Simulation summary

Calculations on Mg3RhSn [Cmcm, no. 63] with r2SCAN yield a heat of formation of -0.40 eV/atom.
Calculations on SrPdCu [Pnma, no. 62] with r2SCAN yield a heat of formation of -0.34 eV/atom.